Computed values

interstitial oxygen in low-density amorphous InGaZnO4 (5.24 g/cm³) (at a site where it rests at charge 0 as a peroxide ion, with O bonded to Zn at 1.96 Å, Zn at 2.10 Å, In at 2.23 Å, and O bonded to Zn at 2.01 Å, In at 2.32 Å) was studied in HISS (remark: a learned potential made the glass; not checked against measurements, and a related check on crystals missed; one site in one model), where its (0/−2) level's depth below the conduction band minimum equals 1.29 eV and its (0/−2) level relative to the valence band maximum equals 2.24 eV.
N on O's site in amorphous In-Ga-Zn oxide (In:Ga:Zn = 3:1:2) (at an O site originally bonded to Zn at 1.93 Å, In at 2.17 Å, Zn at 2.22 Å, In at 2.26 Å) was studied in HISS (remark: a learned potential made the glass; not checked against measurements, and a related check on crystals missed; one site in one model), where its (+1/−1) level's depth below the conduction band minimum equals 0.81 eV and its (+1/−1) level relative to the valence band maximum equals 2.06 eV.
Within HSE06, B-site Ge substitutional in a freestanding hexagonal BN sheet (remark: the conduction band edge is a weakly bound state; such values missed their lab check) is found to have a (+1/0) level's depth below the conduction band minimum of 4.80 eV and a (0/−1) level's depth below the conduction band minimum of 2.35 eV.
N on O's site in amorphous In-Ga-Zn oxide (In:Ga:Zn = 2:1:3) (at an O site originally bonded to Ga at 1.87 Å, Zn at 1.97 Å, Zn at 2.02 Å, Zn at 2.20 Å) was studied in HISS (remark: a learned potential made the glass; not checked against measurements, and a related check on crystals missed; a single hole may be bound too weakly; one site in one model), where its (+1/0) level's depth below the conduction band minimum equals 1.22 eV, its (0/−1) level's depth below the conduction band minimum equals 1.15 eV, its (+1/0) level relative to the valence band maximum equals 1.92 eV and its (0/−1) level relative to the valence band maximum equals 1.99 eV.
self-trapped holes (a peroxide at charge +2) in amorphous In-Ga oxide (In:Ga = 3:1) (on atoms within a few Å of an O site at the top of the valence band, originally bonded to Ga at 1.82 Å, In at 2.06 Å, In at 2.10 Å) was studied in HSE06 (relaxed in HSE06) (remark: a learned potential made the glass; not checked against measurements, and a related check on crystals missed; one site in one model), where its (+2/0) level's depth below the conduction band minimum equals 1.04 eV and its (+2/0) level relative to the valence band maximum equals 1.35 eV.
Within r2SCAN, H_i in a-In-Ga-Zn-O (In:Ga:Zn = 10:1:1) (177-atom cell, configuration 6) (remark: a learned potential made the glass; not checked against measurements; the RPA puts such levels lower in energy) is found to have a (+1/-1) CTL below the CBM (minimum-energy site for each charge, hydridic H only at -1) of -1.23 eV and a +1/-1 transition level depth below the conduction band edge, from the global-minimum site of each charge state of -1.23 eV.
the N dopant at the O site of amorphous In-Ga-O with cation ratio In:Ga = 1:2 (on O site, pre-defect bond distances to Ga/In/In = 1.83/2.06/2.15 Å) was studied in HISS (remark: a learned potential made the glass; not checked against measurements, and a related check on crystals missed; one site in one model), where its (+1/−1) level's depth below the conduction band minimum equals 1.38 eV and its (+1/−1) level relative to the valence band maximum equals 2.49 eV.
Within DD-PBE0, oxygen vacancy in amorphous mixed In–Ga oxide, metal ratio In:Ga = 2:1 (mean of the samples) (remark: a learned potential made the glass; not checked against measurements; some of its traps are shallow in r2SCAN, and may ionise in a larger cell) is found to have a +2/0 transition level depth below the conduction band edge, from the global-minimum site of each charge state of -0.19 eV.